Computed values

With DFT-PBEsol, we obtain for an ordered alloy with boron at a site fraction x = 1/8 on the silicon sublattice of Si (space group Fd-3m, No. 227) (Si₇B (P-43m), uncharged cell, stretched in the [111] direction with all other strains free to relax) a true axial stress σt under 15% tensile strain of 20.8 GPa, a true axial stress σt under 17.5% tensile strain of 22.8 GPa, a true axial stress σt under 19.2% tensile strain of 23.2 GPa, a true axial stress σt under 20% tensile strain of 23.1 GPa and a true axial stress σt under 21.2% tensile strain of 22.5 GPa.
With DFT-r2SCAN, we obtain for AlN (space group P6₃mc, No. 186) (wurtzite phase, under uniaxial tensile stress in the [2-1-13] direction) a true axial stress σt under 15% tensile strain of 38.3 GPa, a true axial stress σt under 17.5% tensile strain of 42.2 GPa, a true axial stress σt under 20% tensile strain of 45.2 GPa, a true axial stress σt under 22.5% tensile strain of 47.2 GPa, a true axial stress σt under 24.2% tensile strain of 47.4 GPa and a true axial stress σt under 25% tensile strain of 47.3 GPa.